Compound, System, Method, Remark, Initial-state oxygen 1s core-electron binding energy minus its mean value in the film without defects [eV], "O 1s BE shift (initial state only, same atom, defective minus pristine) [eV]"
amorphous InGaZnO4 with a low mass density of 5.24 g cm⁻³, "O atom (bonded to 3 In; 2.70 Å from the defect) at an O vacancy holding one H (charge +1; as H on metal; the missing O was bonded to 2 In and 1 Ga; nearest metals In at 2.0 Å, Ga at 2.0 Å, In at 2.1 Å, Ga at 3.0 Å and In at 3.5 Å)", r2SCAN meta-GGA, "not checked against measurements; a learned potential made the glass; without the cell's charged background, about 0.2 eV higher per unit of positive charge; with the core hole its sign may differ", 0.18, 0.05